DFT results

[r2SCAN with HSE06's shift] amorphous (HfO₂)₀.₄₂(TeO₂)₀.₅₈ (remark: a learned potential made the glass): calculated Tauc gap = 4.00 eV, n at 633 nm = 2.056
[r2SCAN+rVV10] amorphous Zn46In20Ga17Si17 oxide (remark: a learned potential made the glass): gravimetric density = 5.122 g/cm³, Young modulus = 87.6 GPa, average cation coordination = 4.44, mean bond length ⟨d⟩ = 1.954 Å, energy of formation = -1.99 eV atom⁻¹
[r2SCAN with HSE06's shift] amorphous (HfO₂)₀.₄₇(SiO₂)₀.₃₁(ZrO₂)₀.₂₂ (remark: a learned potential made the glass): calculated Tauc gap = 5.52 eV, n at 633 nm = 1.940
[r2SCAN with HSE06's shift] amorphous Ge₃₇Te₂₉Se₂₈S₆ (at.%) (remark: a learned potential made the glass; this method failed a lab check: Tauc gap, between like materials): calculated Tauc gap = 0.839 eV
[r2SCAN+rVV10] amorphous (In₂O₃)₀.₃₃₃(SiO₂)₀.₄(ZnO)₀.₂₆₇ (remark: a learned potential made the glass): gravimetric density = 5.260 g/cm³, Young modulus = 94.8 GPa, average cation coordination = 4.83, mean bond length ⟨d⟩ = 1.992 Å, energy of formation = -2.16 eV atom⁻¹
[a learned potential] amorphous Ge9Si9S82: specific mass = 2.017 g/cm³, atomic density = 34.36 atoms/nm³, mean coordination number = 2.365
[r2SCAN+rVV10] amorphous (In₂O₃)₀.₅₈₂(SiO₂)₀.₃₆₁(Ga₂O₃)₀.₀₅₇ (remark: a learned potential made the glass): gravimetric density = 5.838 g/cm³, Young modulus = 106 GPa, average cation coordination = 5.24, mean bond length ⟨d⟩ = 2.054 Å, energy of formation = -2.10 eV atom⁻¹
[r2SCAN+rVV10] amorphous (La₂O₃)₀.₄₄₉(Al₂O₃)₀.₂₄₆(SrO)₀.₃₀₅ (remark: a learned potential made the glass): gravimetric density = 5.222 g/cm³, Young modulus = 77.9 GPa, average cation coordination = 5.79, mean bond length ⟨d⟩ = 2.354 Å, energy of formation = -3.47 eV atom⁻¹
[DFT (r2SCAN)] amorphous (B₂O₃)₀.₆₆(P₂O₅)₀.₁₉(Al₂O₃)₀.₁₅ (remark: a learned potential made the glass): DC dielectric constant = 3.93
[r2SCAN with HSE06's shift] amorphous Sb₅₁Se₄₉ (at.%) (remark: a learned potential made the glass): n at 1550 nm = 4.108
[r2SCAN with HSE06's shift] amorphous (GeO₂)₀.₄₃₃(TiO₂)₀.₃₄(Nb₂O₅)₀.₀₃₁(TeO₂)₀.₁₉₆ (remark: a learned potential made the glass): calculated Tauc gap = 4.07 eV, n at 633 nm = 2.016
[r2SCAN with HSE06's shift] amorphous Ga₁₆Ge₄₅Se₃₉ (at.%) (remark: a learned potential made the glass): n at 1550 nm = 3.952
[DFT (r2SCAN)] amorphous Si₂₄Te₂₆Se₅₀ (at.%) (remark: a learned potential made the glass): DC dielectric constant = 9.04
[r2SCAN with HSE06's shift] amorphous Si82Mg18 oxide (remark: a learned potential made the glass): calculated Tauc gap = 6.74 eV, n at 633 nm = 1.504
[DFT (r2SCAN)] amorphous Si₀.₈₇Ba₀.₀₇Al₀.₀₆O₀.₅₀₂N₀.₉₃₂ (remark: a learned potential made the glass): DC dielectric constant = 8.28
[DFT (r2SCAN)] amorphous Fe50Co36B14 (remark: a learned potential made the glass): gravimetric density = 7.869 g/cm³, mean coordination number = 12.5, mean bond length ⟨d⟩ = 2.488 Å, energy of formation = 0.0346 eV atom⁻¹
[DFT (r2SCAN)] amorphous Fe52B31Co17 (remark: a learned potential made the glass): gravimetric density = 7.333 g/cm³, mean coordination number = 11.9, mean bond length ⟨d⟩ = 2.396 Å, energy of formation = -0.0341 eV atom⁻¹
[r2SCAN+rVV10] amorphous Ge₂₁As₂₁Te₉Se₄₉ (at.%) (remark: a learned potential made the glass): gravimetric density = 4.482 g/cm³, Young modulus = 17.5 GPa, mean coordination number = 2.63, mean bond length ⟨d⟩ = 2.442 Å, energy of formation = -0.100 eV atom⁻¹
[DFT (r2SCAN)] amorphous Si62Mg18Al12Sr8 oxynitride with 18% N (remark: a learned potential made the glass): DC dielectric constant = 6.99
[r2SCAN with HSE06's shift] amorphous Ge42Te38Se20 (remark: a learned potential made the glass): n at 1550 nm = 3.942
[r2SCAN+rVV10] amorphous (Al₂O₃)₀.₆(ZrO₂)₀.₃₂(TiO₂)₀.₀₈ (remark: a learned potential made the glass): gravimetric density = 3.776 g/cm³, Young modulus = 152 GPa, average cation coordination = 5.01, mean bond length ⟨d⟩ = 1.897 Å, energy of formation = -3.32 eV atom⁻¹
[r2SCAN with HSE06's shift] amorphous (SnO₂)₀.₇₁(WO₃)₀.₂(GeO₂)₀.₀₉ (remark: a learned potential made the glass): calculated Tauc gap = 3.35 eV, n at 633 nm = 2.034
[DFT (r2SCAN)] amorphous Hf₀.₅₈Al₀.₄₂O₁.₁₇₂N₀.₄₁₂ (remark: a learned potential made the glass): DC dielectric constant = 16.4
[r2SCAN+rVV10] amorphous Si54N31C15 at 2.881 g/cm³ (remark: a learned potential made the glass): Young modulus = 241 GPa, mean bond length ⟨d⟩ = 1.911 Å, energy of formation = -0.438 eV atom⁻¹, hydrostatic pressure P = -2.5 GPa
[DFT (r2SCAN)] amorphous (Ga₂O₃)₀.₃₆₉(ZnO)₀.₃₅₄(In₂O₃)₀.₁₆₉(SnO₂)₀.₁₀₈ (remark: a learned potential made the glass): DC dielectric constant = 13.4
[DFT (r2SCAN)] amorphous (ZnO)₀.₆₇₅(Ga₂O₃)₀.₃₂₅ (remark: a learned potential made the glass): DC dielectric constant = 12.4
[r2SCAN+rVV10] amorphous (SiO₂)₀.₆₂(TiO₂)₀.₂₂(CaO)₀.₁₆ (remark: a learned potential made the glass): gravimetric density = 2.744 g/cm³, Young modulus = 70.3 GPa, average cation coordination = 4.57, mean bond length ⟨d⟩ = 1.861 Å, energy of formation = -3.10 eV atom⁻¹
[r2SCAN with HSE06's shift] amorphous As₄₈Te₅₂ (at.%) (remark: a learned potential made the glass; this method failed a lab check: Tauc gap, between like materials): calculated Tauc gap = 0.656 eV
[r2SCAN+D3] amorphous Ge₂₄Si₁₃S₆₃ (at.%) (remark: a learned potential made the glass): ΔEf = -0.410 eV atom⁻¹
[r2SCAN+rVV10] amorphous (HfO₂)₀.₇₇₃(Nb₂O₅)₀.₁₅₃(Ta₂O₅)₀.₀₇₄ (remark: a learned potential made the glass): gravimetric density = 7.947 g/cm³, Young modulus = 122 GPa, average cation coordination = 6.24, mean bond length ⟨d⟩ = 2.065 Å, energy of formation = -3.39 eV atom⁻¹
[DFT (r2SCAN)] amorphous (In₂O₃)₀.₃₆₁(ZnO)₀.₅₀₃(WO₃)₀.₁₃₆ (remark: a learned potential made the glass): DC dielectric constant = 16.3
[r2SCAN+rVV10] amorphous (Al₂O₃)₀.₂₃₈(SiO₂)₀.₄₇₆(B₂O₃)₀.₁₂₂(MgO)₀.₁₆₃ (remark: a learned potential made the glass): gravimetric density = 2.581 g/cm³, Young modulus = 87.5 GPa, average cation coordination = 4.04, mean bond length ⟨d⟩ = 1.710 Å, energy of formation = -2.96 eV atom⁻¹